cubic HfInRhRu (No. 215) by r2SCAN => V/N 16.5 Å³ per atom
tetragonal AlHgZr2 (No. 139) by PET-OMat-S (machine-learned potential) => formation energy -0.30 eV atom⁻¹